Computed values

Within ωB97M-V//ωB97X-D3(BJ), the gas-phase reaction Hf(MeCp)2(CH3)2 + HOSiH2OSiH2OH → Hf(OSiH2OSiH2OH)(MeCp)(CH3)2 + MeCpH (second reactant: a molecular model of a pair of neighbouring silanols; surface modeled: silica; MeCpH: 1-methylcyclopentadiene) (remark: another of the model's groups binds in the highest saddle, which may lie too low) is found to have a Eckart tunneling factor at the highest transition state (100 °C) of 2.4, a Eckart tunneling factor at the highest transition state (200 °C) of 1.7, a Eckart tunneling factor at the highest transition state (300 °C) of 1.4 and a Eckart tunneling factor at the highest transition state (400 °C) of 1.3. Within ωB97M-V//ωB97X-D3(BJ), the gas-phase protolysis Rh(CH2CHCH2)3 + HN(CH3)2 → Rh(CH2CHCH2)2(N(CH3)2) + CH3CHCH2 is found to have a Eckart tunneling factor at the highest transition state (100 °C) of 1.1, a Eckart tunneling factor at the highest transition state (200 °C) of 1, a Eckart tunneling factor at the highest transition state (300 °C) of 1 and a Eckart tunneling factor at the highest transition state (400 °C) of 0.99. Within ωB97M-V//ωB97X-D3(BJ), the gas-phase silylation MoOCl3 + SiH4 → MoO(SiH3)Cl2 + HCl is found to have a Eckart tunneling factor at the highest transition state (100 °C) of 1.3, a Eckart tunneling factor at the highest transition state (200 °C) of 1.2, a Eckart tunneling factor at the highest transition state (300 °C) of 1.1 and a Eckart tunneling factor at the highest transition state (400 °C) of 1.1. Within ωB97M-V//ωB97X-D3(BJ), the gas-phase reaction MoOCl4 + Si(OOH)(OSiH3)3 → MoO(OOSi(OSiH3)3)Cl3 + HCl (second reactant: a molecular model of a hydroperoxide; surface modeled: silica) is found to have a Eckart tunneling factor at the highest transition state (100 °C) of 1.5, a Eckart tunneling factor at the highest transition state (200 °C) of 1.3, a Eckart tunneling factor at the highest transition state (300 °C) of 1.2 and a Eckart tunneling factor at the highest transition state (400 °C) of 1.1. the gas-phase oxidative addition Rh(CH2CHCH2)(CO)2 + HI → RhH(CH2CHCH2)I(CO)2 was studied in ωB97M-V//ωB97X-D3(BJ), where its Eckart tunneling factor at the highest transition state (100 °C) equals 1, its Eckart tunneling factor at the highest transition state (200 °C) equals 1, its Eckart tunneling factor at the highest transition state (300 °C) equals 1 and its Eckart tunneling factor at the highest transition state (400 °C) equals 1. the gas-phase addition MoO2(acac)2 + H2 → MoH(O)(acac)2(OH) (acac: acetylacetonate) was studied in ωB97M-V//ωB97X-D3(BJ), where its Eckart tunneling factor at the highest transition state (100 °C) equals 14, its Eckart tunneling factor at the highest transition state (200 °C) equals 3.8, its Eckart tunneling factor at the highest transition state (300 °C) equals 2.3 and its Eckart tunneling factor at the highest transition state (400 °C) equals 1.8. the gas-phase ligand exchange MoOCl4 + SiH3N(CH3)2 → MoO(N(CH3)2)Cl3 + SiH3Cl was studied in ωB97M-V//ωB97X-D3(BJ), where its Eckart tunneling factor at the highest transition state (100 °C) equals 1, its Eckart tunneling factor at the highest transition state (200 °C) equals 1, its Eckart tunneling factor at the highest transition state (300 °C) equals 1 and its Eckart tunneling factor at the highest transition state (400 °C) equals 1. the gas-phase ligand exchange AlF3 + SiCl4 → AlClF2 + SiCl3F was studied in ωB97M-V//ωB97X-D3(BJ), where its Eckart tunneling factor at the highest transition state (100 °C) equals 1, its Eckart tunneling factor at the highest transition state (200 °C) equals 1, its Eckart tunneling factor at the highest transition state (300 °C) equals 1 and its Eckart tunneling factor at the highest transition state (400 °C) equals 1. Within ωB97M-V//ωB97X-D3(BJ), the gas-phase reaction WCl5 + HOSiH2OSiH2OH → W(OSiH2OSiH2OH)Cl4 + HCl (path: proton relay through the neighboring OH; second reactant: a molecular model of a pair of neighbouring silanols; surface modeled: silica) is found to have a Eckart tunneling factor at the highest transition state (100 °C) of 1, a Eckart tunneling factor at the highest transition state (200 °C) of 1, a Eckart tunneling factor at the highest transition state (300 °C) of 1 and a Eckart tunneling factor at the highest transition state (400 °C) of 1. Within ωB97M-V//ωB97X-D3(BJ), the gas-phase oxidative addition of NH$_{3}$ to IrCl(CO)$_{3}$ to form IrH(NH$_{2}$)Cl(CO)$_{3}$ is found to have a Eckart tunneling factor at the highest transition state (100 °C) of 5.3, a Eckart tunneling factor at the highest transition state (200 °C) of 2.5, a Eckart tunneling factor at the highest transition state (300 °C) of 1.8 and a Eckart tunneling factor at the highest transition state (400 °C) of 1.5. the bimolecular gas-phase abstraction step H + MoO$_{2}$Cl$_{2}$ → MoO$_{2}$Cl + HCl was studied in ωB97M-V//ωB97X-D3(BJ), where its Eckart tunneling factor at the highest transition state (100 °C) equals 1.1, its Eckart tunneling factor at the highest transition state (200 °C) equals 1.1, its Eckart tunneling factor at the highest transition state (300 °C) equals 1 and its Eckart tunneling factor at the highest transition state (400 °C) equals 1. Within ωB97M-V//ωB97X-D3(BJ), the insertion channel of the gas-phase SiF$_{2}$ + SiHCl$_{3}$ reaction leading to SiHCl$_{2}$SiClF$_{2}$ is found to have a Eckart tunneling factor at the highest transition state (100 °C) of 1, a Eckart tunneling factor at the highest transition state (200 °C) of 1, a Eckart tunneling factor at the highest transition state (300 °C) of 1 and a Eckart tunneling factor at the highest transition state (400 °C) of 1.